DFT results

- tetragonal SiTe2 (I-42d), -0.8% [001] uniaxial strain: DFT-PBEsol energy relative to the unstrained cell 0.046 meV/atom, uniaxial stress, positive in tension -0.057 GPa
- tetragonal Al2SiS (I-42d), -1% [100] uniaxial strain: DFT-PBEsol energy relative to the unstrained cell 0.382 meV/atom, uniaxial stress, positive in tension -0.525 GPa
- tetragonal ScBaSiF (P4/nmm), +0.75% (100) biaxial strain: MACE-MPA-0 (machine-learned potential) energy relative to the unstrained cell 0.647 meV/atom, mean in-plane stress, positive in tension 0.539 GPa
- rock-salt CdS, -1% (001) biaxial strain: DFT-r2SCAN energy relative to the unstrained cell 2.319 meV/atom, mean in-plane stress, positive in tension -1.609 GPa
- scheelite SrWO4 (I41/a), -1.6% uniaxial strain along [110]: DFT-PBEsol energy relative to the unstrained cell 1.182 meV/atom, uniaxial stress, positive in tension -1.627 GPa
- tetragonal beryllium silver tin telluride BeAg2SnTe4 (I-42m), under +2.25% shear between [100] and [001]: DFT-HSE06 energy relative to the unstrained cell 1.118 meV/atom, shear stress 0.524 GPa
- H4NBr phase III, +1.5% [100] uniaxial strain: rVV10 energy relative to the unstrained cell 0.165 meV/atom, uniaxial stress, positive in tension 0.305 GPa
- rhombohedral ordered HgS0.2Se0.2Te0.6 (R3m), +1% [0001] uniaxial strain: SevenNet-l3i5 (machine-learned potential) energy relative to the unstrained cell 0.510 meV/atom, uniaxial stress, positive in tension 0.486 GPa
- SrCuO2 (Cmcm), -3% biaxial strain in the (010) plane, other dimensions held: DFT-HSE06 energy relative to the unstrained cell 17.75 meV/atom, mean in-plane stress, positive in tension -7.192 GPa
- trigonal indium aluminum tungsten oxide InAlWO6 (P-31c), +1% (0001) biaxial strain: r2SCAN+D3(BJ)-ATM energy relative to the unstrained cell 2.686 meV/atom, mean in-plane stress, positive in tension 3.912 GPa
- black P (Cmce), +4.5% shear strain between [100] and [001]: optPBE-vdW energy relative to the unstrained cell 6.776 meV/atom, shear stress 2.324 GPa
- tetragonal AlB4N5 (I-4m2), +2% [110] uniaxial strain: DFT-PBEsol energy relative to the unstrained cell 4.166 meV/atom, uniaxial stress, positive in tension 10.35 GPa
- Ba2ZrPbO6 (Fm-3m), +1% uniaxial strain along [111]: vdW-DF-C09 energy relative to the unstrained cell 0.871 meV/atom, uniaxial stress, positive in tension 1.812 GPa
- trigonal ordered Cd0.25Zn0.75S0.75Te0.25 (P3m1), +1.5% [1-100] uniaxial strain: DFT-PBEsol energy relative to the unstrained cell 1.104 meV/atom, uniaxial stress, positive in tension 1.047 GPa
- trigonal magnesium cadmium oxide Mg2CdO3 (P-3m1), -0.8% (10-10) biaxial strain: DFT-PBEsol energy relative to the unstrained cell 1.468 meV/atom, mean in-plane stress, positive in tension -2.571 GPa
- tetragonal MgLuNO (P4/mmm), +3% equibiaxial strain in (110), other strain components zero: rSCAN energy relative to the unstrained cell 26.12 meV/atom, mean in-plane stress, positive in tension 11.24 GPa
- tetragonal silver titanium telluride Ag4TiTe4 (I-42m), -3% (110) biaxial strain: DFT-r2SCAN energy relative to the unstrained cell 11.79 meV/atom, mean in-plane stress, positive in tension -2.219 GPa
- trigonal ordered ZnS0.8Te0.2 (P3m1), -3% [1-100] uniaxial strain: DFT-r2SCAN energy relative to the unstrained cell 5.402 meV/atom, uniaxial stress, positive in tension -2.674 GPa
- tetragonal B2NP (P-4m2), +2.4% equibiaxial strain in (001), other strain components zero: PET-OMat-S (machine-learned potential) energy relative to the unstrained cell 16.46 meV/atom, mean in-plane stress, positive in tension 11.95 GPa
- trigonal Ce2N2Se (P-3m1), -3% equibiaxial strain in (0001), other strain components zero: r2SCAN+rVV10+SOC energy relative to the unstrained cell 32.97 meV/atom, mean in-plane stress, positive in tension -10.35 GPa
- rhombohedral Al4C3 (R-3m), -1.5% uniaxial strain along [1-100]: DFT-r2SCAN energy relative to the unstrained cell 2.488 meV/atom, uniaxial stress, positive in tension -4.701 GPa
- rhombohedral GaBP2 (R3m), -1.5% [1-100] uniaxial strain: r2SCAN+D3(BJ) energy relative to the unstrained cell 2.298 meV/atom, uniaxial stress, positive in tension -3.179 GPa
- Nb2Pd (I4/mcm), -2.4% biaxial strain in the (001) plane, other dimensions held: MACE-MPA-0 (machine-learned potential) energy relative to the unstrained cell 33.13 meV/atom, mean in-plane stress, positive in tension -13.41 GPa
- rock-salt InAs (Fm-3m), -4.5% uniaxial strain along [110], other dimensions held: r2SCAN+D3(BJ) (remark: doubtful) energy relative to the unstrained cell 21.33 meV/atom